DFT results

orthorhombic CaGe2O5(201) surface / r²SCAN / ionization potential: 6.95 eV
β-antimony tetroxide(100) surface / r²SCAN+rVV10 / ionization potential: 6.23 eV
Ge3P4 in P-43m, (100) surface / r²SCAN / ionization potential: 5.20 eV
Y2Si3O3N4 melilite(101) surface / r²SCAN / ionization potential: 4.74 eV
Tl2TiTa2WO11 in C2/c, (10-1) surface / r²SCAN / ionization potential: 5.90 eV
orthorhombic FeTeSe(110) surface in Pmn2_1, no spin / r²SCAN+rVV10 / ionization potential: 4.80 eV
orthorhombic vanadium oxyhydroxide(010) surface in Cmc2_1 / r²SCAN+rVV10 / ionization potential: 3.60 eV
Li3AuZnGaAs3 in C2221, (011) surface / r²SCAN / ionization potential: 4.00 eV
rhombohedral HoBO3(10-14) surface in R-3c / r²SCAN (remark: 4f levels left out) / ionization potential: 6.22 eV
NdCu2BS4 in P3121, (10-14) surface / r²SCAN (remark: 4f levels left out) / ionization potential: 5.23 eV
CuAu-ordered copper aluminum diselenide(001) surface in P-4m2 / r²SCAN / ionization potential: 4.81 eV
rhombohedral cesium iodate(11-20) surface in R3m / r²SCAN+rVV10 / ionization potential: 6.47 eV
trigonal BaLa4Si3O13(0001) surface in P-3 / r²SCAN / ionization potential: 5.06 eV
monoclinic Ga3N2O2F11(100) surface in C2/m / r²SCAN+rVV10 / ionization potential: 7.42 eV
trigonal Ba8PtHf7O24(10-12) surface in P-3m1 / r²SCAN+rVV10 / ionization potential: 4.21 eV
monoclinic K2Ge2Se3(001) surface in C2/m / r²SCAN+rVV10 / ionization potential: 3.71 eV
hexagonal BeBCN3(0001) surface in P6_3/m / r²SCAN / ionization potential: 6.00 eV
monoclinic Pt2P2S3(100) surface in C2/c / r²SCAN / ionization potential: 6.06 eV
triclinic ScTi(BO3)2(121) surface in P-1 / r²SCAN / ionization potential: 4.27 eV
Mg2WBe3C4 in P-3m1, (10-11) surface / r²SCAN / ionization potential: 3.61 eV
MgAl2Ti3O10 in P-1, (01-2) surface / r²SCAN / ionization potential: 7.50 eV
orthorhombic RbBaSb(100) surface in Pnma / r²SCAN / ionization potential: 2.41 eV
hexagonal beryllium oxide(11-20) surface in P6_3mc / r²SCAN / ionization potential: 7.56 eV
rhombohedral sodium tantalate(01-12) surface in R-3c / r²SCAN / ionization potential: 5.59 eV
triclinic Pd5Au2O8(103) surface in P-1 / r²SCAN / ionization potential: 5.72 eV
rhombohedral LaNdAl2O6(10-14) surface in R32 / r²SCAN (remark: 4f levels left out) / ionization potential: 6.48 eV
rhombohedral Bi6TeO12(11-20) surface in R-3 / r²SCAN / ionization potential: 5.26 eV
Nd2BiO2 in Cmce, (311) surface / r²SCAN+rVV10 (remark: 4f levels left out) / ionization potential: 3.37 eV
InMoO3 in R3c, (11-20) surface / r²SCAN+U / ionization potential: 4.94 eV
monoclinic TlGeTe2(110) surface in P2_1/c / r²SCAN+rVV10 / ionization potential: 4.52 eV
orthorhombic Ac2BiO2(312) surface in Cmce / r²SCAN+rVV10 / ionization potential: 3.12 eV
GaGeP in P3m1, (11-20) surface / r²SCAN / ionization potential: 5.08 eV